| Compound | Symmetry | Theory | ε_1 at 633 nm | Imaginary part of the relative permittivity at 633 nm |
|---|---|---|---|---|
| ScNi5Al4 | P4/mmm | DFT-r2SCAN | -0.88 | 8.8 |
| hexagonal IrGa2Al6 | P-62m | DFT-r2SCAN | 5.8 | 40 |
| Pd3Bi2Se | C2/c | DFT-r2SCAN | -10 | 25 |
| tetragonal Zr4Au3 | I4/mmm | DFT-r2SCAN | 2.2 | 22 |
| tetragonal Ag2CuIn | I-4m2 | DFT-r2SCAN | -12 | 8.6 |
| Mg3Ni2Si4 | C2/m | DFT-r2SCAN | 3.3 | 16 |
| tetragonal Ni12Ge3Sb | P4/mmm | DFT-r2SCAN | -15 | 26 |
| tetragonal TbCu4Al8 | I4/mmm | DFT-r2SCAN | -3.0 | 33 |